Simulation summary

DFT (PBEsol) run on KAlH2 (space group Cmcm) finished: wavenumber of the lowest-lying optical phonon at the Brillouin zone centre (negative if imaginary) = 100.9 cm-1
PET-OMAD-S (machine-learned potential) run on Zr2InAs (space group R3m) finished: wavenumber of the lowest-lying optical phonon at the Brillouin zone centre (negative if imaginary) = 84.64 cm-1
DFT (PBEsol) run on AlZn2SbSO5 (space group P1) finished: wavenumber of the lowest-lying optical phonon at the Brillouin zone centre (negative if imaginary) = 72.35 cm-1
PET-OMAD-S (machine-learned potential) run on Mn2P (space group I4/mcm), +3.6% shear strain between [001] and [110] finished: wavenumber of the lowest-lying optical phonon at the Brillouin zone centre (negative if imaginary) = 193.8 cm-1
SOGGA run on CuNiP (space group F-43m) finished: wavenumber of the lowest-lying optical phonon at the Brillouin zone centre (negative if imaginary) = 204.4 cm-1
DFT (PBEsol) run on LaLu3O6 (space group Pmn21), +2% biaxial strain in the (100) plane finished: wavenumber of the lowest-lying optical phonon at the Brillouin zone centre (negative if imaginary) = 45.52 cm-1, mean clamped-ion dielectric constant = 5.004, directionally averaged long-wavelength refractive index = 2.237
PET-OMat-S (machine-learned potential) run on W2Ru3Al3 (space group P-6m2) finished: wavenumber of the lowest-lying optical phonon at the Brillouin zone centre (negative if imaginary) = 69.12 cm-1
DFT (PBEsol) run on In4Al2N3P3 (space group C222) finished: wavenumber of the lowest-lying optical phonon at the Brillouin zone centre (negative if imaginary) = 70.32 cm-1
rVV10 run on PoCl (space group C2/m), +2.25% biaxial strain in the (001) plane finished: wavenumber of the lowest-lying optical phonon at the Brillouin zone centre (negative if imaginary) = 30.43 cm-1
DFT (PBEsol) run on Ti4InSiN2 (space group P-6m2) finished: wavenumber of the lowest-lying optical phonon at the Brillouin zone centre (negative if imaginary) = 82.17 cm-1, basal-plane ρe-ph at room temperature = 25.72 uOhm cm, ρph(300 K) along c = 60.09 uOhm cm, electron-phonon coupling strength λ = 0.431, electronic MFP λe (T = 300 K) = 5.118 nm
DFT (PBEsol) run on CdSnGeZnO4 (space group Pm), +3% shear strain between [010] and [001] finished: wavenumber of the lowest-lying optical phonon at the Brillouin zone centre (negative if imaginary) = 62.20 cm-1
vdW-DF-cx run on MgCu2Ga (space group P4/mmm) finished: wavenumber of the lowest-lying optical phonon at the Brillouin zone centre (negative if imaginary) = 79.66 cm-1